Simulation summary

- triclinic NaTbP2S6 (No. 2), T/K = 300: r²SCAN lattice contribution to the thermal conductivity along a within one grain of size 100 nm 0.64 W/(m·K), grain-interior phonon thermal conductivity parallel to b at 100 nm grain size 0.68 W/(m·K), κ_L ∥ c (within one 100 nm grain) 0.76 W/(m·K)
- trigonal BaCa2Bi2 (No. 164), T/K = 600: r²SCAN+rVV10 ω at 50% κ_ph accumulation 38 cm^-1, ω at 90% κ_ph accumulation 64 cm^-1
- Ca8N4Se (F-43m): r²SCAN Ca root mean square displacement (1D RMSD) at 0 K 0.052 Å, N root mean square displacement (1D RMSD) at 0 K 0.064 Å, Se root mean square displacement (1D RMSD) at 0 K 0.050 Å
- antiperovskite Sr3SnO (No. 221), holes in the valence band: r²SCAN + SOC (remark: The undoped crystal's own electrons and holes change the coefficient by 10 μV/K or more up to 10¹⁹ per cm³ at 300 K, up to 10¹⁹ at 600 K and up to 10²⁰ at 900 K, and the second set's often at heavier doping and lower temperature too. Those values hang on the gap, and on giving electrons and holes the same relaxation time. r2SCAN usually makes a gap too narrow. HSE06 gives these bands no gap) (S²σ/τ)_max at T = 300 K subject to abs(S) ≥ 100 μV/K 2.6 ×10¹⁰ W/(m K² s), (S²σ/τ)_max at T = 600 K subject to abs(S) ≥ 100 μV/K 9.0 ×10¹⁰ W/(m K² s), (S²σ/τ)_max at T = 900 K subject to abs(S) ≥ 100 μV/K 20 ×10¹⁰ W/(m K² s)